Calculations on LiAlSiTe4 in Pm, no. 6 with r2SCAN+rVV10 yield a volume of 30.4 Å³/atom.